AlIn2NaF6 [Fm-3m] | PBEsol | Debye mean of the sound speeds 1.89 km/s | highest sound speed in any direction 4.08 km/s | lowest sound speed in any direction 1.46 km/s | acoustic impedance of a polycrystal 17.6 MRayl | least lattice thermal conductivity at 300 K by Cahill's model 0.64 W/(m K)
Al3GaN4 [Pmn21] | r2SCAN | Debye mean of the sound speeds 6.24 km/s | highest sound speed in any direction 9.94 km/s | lowest sound speed in any direction 5.33 km/s | acoustic impedance of a polycrystal 39.0 MRayl | least lattice thermal conductivity at 300 K by Cahill's model 1.59 W/(m K)